Computed values

bare Cu(111), surface Cu atom (bonded to 11 Cu, and to Al of the adsorbate; 2.0 Å below the adsorbate-free surface's top heavy atom; one of 3 alike) beside the adsorbed product of the step AlMe* → Al* + Me* (earlier: AlMe3 monomer dissociates at its bond to Me, then the fragment gives Me to the face), coverage 1.14 per nm² by r2SCAN on r2SCAN+rVV10 geometries (remark: the product may have lower forms) => Bader effective charge of copper in the ground state -0.07 e, Bader charge of Cu with the core hole (hole charge included) 0.47 e